DFT results

Within r²SCAN+U, FeBeF<sub>4</sub> (Cmcm) is found to have a cell volume per atom of 11.5 Å^3/atom.
Ta<sub>3</sub>LiB<sub>6</sub> (Amm2) was studied in GGA-PBE, where its cell volume per atom equals 9.9 Å^3/atom.